Calculated properties

α-quartz SiO2(0001) with 9.7 F per nm², band of the Si-F stretch of F bonded to Si (the lower in wavenumber of 2 such; one mode per cell), 1.4 nm² cell / r²SCAN+rVV10 / mean internuclear distance r of the bonds taking part in the stretch 1.575 Å / Cartesian interatomic force constant along the bond 32.1 eV/Å²
(001) face of silicon (2×1 structure, rest of the surface covered with H), band of the antisymmetric Si-H stretch of SiH3 bonded to Ge (2 modes per cell) at the reacting site after the step SiH4(g) → SiH3* + H* (at the two atoms of one dimer (bare Ge and bare Ge)), 2.4 nm² cell / r²SCAN+rVV10 (remark: the product may have lower forms) / mean internuclear distance r of the bonds taking part in the stretch 1.484 Å / Cartesian interatomic force constant along the bond 16.7 eV/Å²